Task: estimate the harmonic transition-state theory on rev-vdW-DF2 result for the reaction SiI3N(CH3)2* → SiI2N(CH3)2* + I* on Si-terminated hexagonal MoSi2(10-11) (remark: this method missed its lab check on barriers; the surface itself rearranges).
Answer: log10 of the forward rate constant in s⁻¹ (200 °C) 10.9, log10 of the forward rate constant in s⁻¹ (300 °C) 11.2, log10 of the forward rate constant in s⁻¹ (400 °C) 11.5, log10 of the backward rate constant in s⁻¹ (300 °C, per site at unit coverages) -1.8 and log10 of the reaction probability per collision from the gas (300 °C) -0.4